{"formula": "orthorhombic Au4SrBa", "sg": "No. 71", "xc": "r²SCAN", "resistivity times mean free path along worst axis [×10⁻¹⁶ Ω m²]": 34.7}
{"formula": "rhombohedral MnHgI2", "sg": "No. 166", "xc": "r2SCAN+U+rVV10", "electrons per atom (filled shells, Hg 5d)": 10, "band centre from the valence band top (filled shells, Hg 5d) [eV]": -4.34, "electrons per atom (filled shells, Mn 3d)": 5.2, "band centre from the valence band top (filled shells, Mn 3d) [eV]": -4.08, "electrons per atom (filled shells, I 5p)": 5.5, "band centre from the valence band top (filled shells, I 5p) [eV]": -2.30}
{"formula": "WMoTeSeS2", "sg": "P3m1", "xc": "r2SCAN+rVV10", "interband ε2 (0.5 eV)": 0.04, "interband ε2 (0.75 eV)": 0.10, "interband ε2 (1 eV)": 1.2, "interband ε2 (1.25 eV)": 2.0, "interband ε2 (1.5 eV)": 3.9, "interband ε2 (2 eV)": 8.3}
{"formula": "monoclinic CdBiO2I", "sg": "No. 11", "xc": "r2SCAN+rVV10", "electrons per atom (filled shells, O 2p)": 5.1, "band centre from the valence band top (filled shells, O 2p) [eV]": -2.72, "electrons per atom (filled shells, I 5p)": 5.5, "band centre from the valence band top (filled shells, I 5p) [eV]": -1.57}
{"formula": "hexagonal Ga3Fe2Ti3", "sg": "No. 189", "xc": "r²SCAN", "volume [Å³ per atom]": 14.7}
{"formula": "RbAg2OsBr8", "sg": "P-1", "case": "189Os Mössbauer spectrum", "xc": "r2SCAN+rVV10", "isomer shift against a source of ¹⁸⁹Ir (Os) [mm/s]": 0.81}
{"formula": "monoclinic Sb2Se", "sg": "No. 10", "xc": "r2SCAN+rVV10", "permittivity at 633 nm (ε1)": -21, "permittivity at 633 nm (ε2)": 19}
{"formula": "Sr2IrInN", "sg": "P4/mmm", "xc": "r²SCAN", "states at the Fermi level per eV per atom of its element (Sr 4d)": 0.36, "states at the Fermi level per eV per atom of its element (Ir 5d)": 0.57, "states at the Fermi level per eV per atom of its element (In 5s)": 0.067, "states at the Fermi level per eV per atom of its element (In 5p)": 1.12, "states at the Fermi level per eV per atom of its element (N 2p)": 0.25}